DFT results

Q: What does r2SCAN+rVV10 give for F$_{3}$Mo (R$\bar{3}$c) (remark: not the ground state; doubtful: it relaxed to a cell whose proportions differ from the given one's by over 8%)?
A: The energy of formation is -2.60 eV/atom.

Q: What does LDA give for Ag$_{4}$Au$_{3}$ (Immm) (+3.6% uniaxial deformation along [010], cell otherwise fixed)?
A: The density of states within about 0.2 eV of the Fermi level is 0.253 states/eV per atom.

Q: What does PBEsol+SOC give for PtSeTe (C2/m)?
A: The density of states within about 0.2 eV of the Fermi level is 0.403 states/eV per atom.

Task: estimate the r2SCAN result for Ni$_{2}$Pt$_{2}$W (C2/m).
Answer: density of states within about 0.4 eV of the Fermi level 0.836 states/eV per atom, highest zone-centre vibration of the computed cell 220.5 cm⁻¹ and energy of mixing from WNi4 and WPt4 in the I4/m structure -42.08 meV/atom

Q: What does PBEsol give for As$_{2}$NbZr (P6$_{3}$mc) (remark: without LO-TO splitting)?
A: The top optical phonon is 277 cm-1.

Task: estimate the LDA result for Mg$_{2}$N$_{3}$Nb (C2/c).
Answer: volume 12.1 Å³/atom

Task: estimate the SCAN+rVV10 result for AlNbO$_{4}$ (I$\bar{4}$m2) (Imm2 before geometry optimization).
Answer: energy relative to the I-4m2 structure 0.01 meV/atom

Q: What does AM05 give for Mo$_{5}$Pt (Cmmm) (at the lattice parameters of V$_{5}$Pt)?
A: The density of states within about 0.2 eV of the Fermi level is 0.950 states/eV per atom.

Task: estimate the MACE-MPA-0 (machine-learned potential) result for GeMoN$_{4}$Na$_{2}$ (I$\bar{4}$).
Answer: energy of formation -0.37 eV/atom

Q: What does HSE06 give for 1T-Se$_{2}$Ti (P$\bar{3}$m1)?
A: The density of states within about 0.2 eV of the Fermi level is 0.091 states/eV per atom.

Task: estimate the SCAN+rVV10 result for Pd3Au (I4/mmm) (-2.25% biaxial strain in the (100) plane, other dimensions held).
Answer: density of states within about 0.2 eV of the Fermi level 1.386 states/eV per atom, mean Fermi velocity 2.699 10⁵ m/s, energy relative to the unstrained cell 20.03 meV/atom and mean in-plane stress, positive in tension -10.47 GPa

Q: What does PBEsol give for Cu2GaAlS3Se (P1) (on the lattice of Cu2InAlS3Se) (remark: without LO-TO splitting)?
A: The top optical phonon is 389 cm-1.